Ba2Ge2Te5 (Pna21): theory against experiment

Density: calculated: HSE 5.56 g/cm³; r2SCAN+rVV10 5.69 g/cm³ | measured: 5.74 g/cm³ (orthorhombic, calculated from X-ray cell); 5.755 g/cm³ (orthorhombic, X-ray density); 5.746 g/cm³ (orthorhombic, X-ray density); 5.76 g/cm³ (orthorhombic, directly measured)